When Hf$_3$Te$_4$ in P6$_3$/m (face: (0 0 1)) is calculated with DFT-r2SCAN, the average surface energy of the equilibrium crystal shape is 0.62 J/m², the flatness of the equilibrium crystal shape is 1, the elongation of the Wulff shape is 1.19, the sphericity of the Wulff shape is 0.96, the energy of formation for a particle 5 nanometres in size is -0.734 eV per atom and the A({001})/A$_{total}$ from the Wulff construction is 0.0 %.